Computed values

Within r2SCAN, Rh2SiGe (No. 14) (superlattice period 2 + 2) is found to have a mean Ge–neighbor distance (8 nearest neighbors) of 2.612 Å and a mean Si–neighbor distance (8 nearest neighbors) of 2.511 Å.
Within PBEsol, TiPtSiGe (No. 6) (superlattice period 1 + 1) is found to have a mean Ge–neighbor distance (8 nearest neighbors) of 2.617 Å and a mean Si–neighbor distance (8 nearest neighbors) of 2.610 Å.